r2SCAN+U+rVV10 gives C$_{6}$H$_{20}$CuNiO$_{16}$ [#2] a mean Bader charge (Cu) of 1.30 e, a mean Bader charge (Ni) of 1.42 e, a mean Bader charge (H) of 0.53 e, a mean Bader charge (C) of 1.13 e and a mean Bader charge (O) of -1.26 e. DFT-r2SCAN predicts that MgHf$_{2}$Ga$_{9}$ [#123] has a mean Bader charge (Mg) of 1.61 e, a mean Bader charge (Hf) of 1.32 e and a mean Bader charge (Ga) of -0.47 e. DFT-r2SCAN predicts that Nd$_{2}$Mn$_{3}$Sb$_{4}$S$_{12}$ [#2] has a mean Bader charge (Nd) of 1.95 e, a mean Bader charge (Mn) of 1.27 e, a mean Bader charge (Sb) of 1.29 e and a mean Bader charge (S) of -1.07 e. DFT-r2SCAN predicts that ordered Hf$_{2.5}$Zr$_{2.5}$Sb$_{3}$ [#38] has a mean Bader charge (Hf) of 0.97 e, a mean Bader charge (Zr) of 1.11 e and a mean Bader charge (Sb) of -1.73 e. r2SCAN+U gives Y$_{3}$VO$_{6}$ [#148] a mean Bader charge (Y) of 2.21 e, a mean Bader charge (V) of 1.95 e and a mean Bader charge (O) of -1.43 e. DFT-r2SCAN gives VRhP [#62] a mean Bader charge (V) of 1.20 e, a mean Bader charge (Rh) of -0.50 e and a mean Bader charge (P) of -0.70 e. DFT-r2SCAN predicts that Zr3Rh4Ge4 [Immm] has a mean Bader charge (Zr) of 1.65 e, a mean Bader charge (Rh) of -0.81 e and a mean Bader charge (Ge) of -0.43 e. r2SCAN+rVV10 predicts that Ba2YAg3Bi4 [P-4m2] has a mean Bader charge (Ba) of 1.29 e, a mean Bader charge (Y) of 1.55 e, a mean Bader charge (Ag) of -0.35 e and a mean Bader charge (Bi) of -0.77 e. DFT-r2SCAN predicts that Ca2PtIn6 [P-3m1] has a mean Bader charge (Ca) of 1.37 e, a mean Bader charge (Pt) of -1.35 e and a mean Bader charge (In) of -0.23 e. DFT-r2SCAN predicts that Ce$_{2}$ThSi$_{6}$ [#191] has a mean Bader charge (Ce) of 1.39 e, a mean Bader charge (Th) of 1.64 e and a mean Bader charge (Si) of -0.74 e. DFT-r2SCAN gives ZrPdAs$_{2}$ [#129] a mean Bader charge (Zr) of 1.70 e, a mean Bader charge (Pd) of -0.29 e and a mean Bader charge (As) of -0.70 e. DFT-r2SCAN predicts that Mg$_{13}$Ag$_{3}$ [#187] has a mean Bader charge (Ag) of -4.06 e. DFT-r2SCAN gives Rb [I4/mmm] a mean Bader charge (Rb) of 0.00 e. r2SCAN+rVV10 predicts that Tl$_{2}$HgSnSe$_{4}$ [#121] has a mean Bader charge (Tl) of 0.58 e, a mean Bader charge (Hg) of 0.42 e, a mean Bader charge (Sn) of 1.27 e and a mean Bader charge (Se) of -0.71 e. DFT-r2SCAN predicts that SrCu2Sb2 [I4/mmm] has a mean Bader charge (Sr) of 1.43 e, a mean Bader charge (Cu) of -0.05 e and a mean Bader charge (Sb) of -0.67 e. DFT-r2SCAN predicts that Pd$_{8}$BiP$_{2}$ [#12] has a mean Bader charge (Pd) of -0.08 e, a mean Bader charge (Bi) of 0.54 e and a mean Bader charge (P) of 0.06 e. DFT-r2SCAN predicts that Sr$_{2}$Cu$_{4}$AuGe$_{3}$ [#115] has a mean Bader charge (Sr) of 1.40 e, a mean Bader charge (Cu) of -0.16 e, a mean Bader charge (Au) of -0.71 e and a mean Bader charge (Ge) of -0.48 e. DFT-r2SCAN gives NaCa$_{2}$PuS$_{4}$ [#10] a mean Bader charge (Na) of 0.86 e, a mean Bader charge (Ca) of 1.52 e, a mean Bader charge (Pu) of 1.83 e and a mean Bader charge (S) of -1.43 e. DFT-r2SCAN gives Y$_{2}$HfPt$_{3}$Si$_{4}$ [#115] a mean Bader charge (Y) of 1.79 e, a mean Bader charge (Hf) of 1.51 e, a mean Bader charge (Pt) of -2.13 e and a mean Bader charge (Si) of 0.33 e. DFT-r2SCAN gives V$_{3}$Ni$_{20}$B$_{6}$ [#225] a mean Bader charge (V) of 1.23 e, a mean Bader charge (Ni) of -0.10 e and a mean Bader charge (B) of -0.29 e. DFT-r2SCAN gives Li$_{3}$TlRh$_{2}$O$_{6}$ [#12] a mean Bader charge (Li) of 0.91 e, a mean Bader charge (Tl) of 1.49 e, a mean Bader charge (Rh) of 1.29 e and a mean Bader charge (O) of -1.13 e. DFT-r2SCAN gives Sr$_{3}$LaV$_{3}$O$_{12}$ [#8] a mean Bader charge (Sr) of 1.66 e, a mean Bader charge (La) of 2.26 e, a mean Bader charge (V) of 2.23 e and a mean Bader charge (O) of -1.16 e. r2SCAN+rVV10 gives Ag$_{2}$AuBr$_{6}$ [#14] a mean Bader charge (Ag) of 0.60 e, a mean Bader charge (Au) of 0.53 e and a mean Bader charge (Br) of -0.29 e. r2SCAN+rVV10 predicts that PrTbYb$_{2}$S$_{6}$ [#11] has a mean Bader charge (Pr) of 1.96 e, a mean Bader charge (Tb) of 1.95 e, a mean Bader charge (Yb) of 1.86 e and a mean Bader charge (S) of -1.27 e.